r2SCAN+rVV10 gives C15H20N2O2 (space group C2) an energy spacing of the two uppermost valence bands of 0.00 eV. DFT (r2SCAN) gives La3IrZn (space group Fmmm) a bare conduction-electron plasma energy Ep of 2.67 eV, a smallest eigenvalue of the unscreened plasma frequency tensor of 2.41 eV, a lowest plasmon frequency of 11.33 eV, a Q_LSP (−ε′/ε″) at 633 nm of 0.33, a solar energy absorption of an opaque layer of 39 % and a fraction of daylight transmitted by a 10-nm-thick film of 25 %. r2SCAN+rVV10 gives Cd2As3I (space group C2/c) a second-order elastic constant C46 of -4.9 GPa. DFT (r2SCAN) predicts that BaCuSn2 (space group Cmcm) has a shortest Cu–Sn bond length of 2.72 Å and a shortest Ba–Sn bond length of 3.47 Å.